amorphous InGaZnO4 (cooled at 270 K/ps), O atom (bonded to 2 In and 1 Ga; 3.90 Å from the defect) at an O vacancy (charge +2; the missing O was bonded to 2 In and 2 Zn; nearest metals In at 2.4 Å, Zn at 2.4 Å, In at 2.4 Å, Zn at 2.5 Å and Zn at 3.2 Å) by r2SCAN (remark: such values missed their lab check; a learned potential made the glass) -> ¹⁷O C_Q 5.53 MHz, EFG asymmetry parameter η 0.40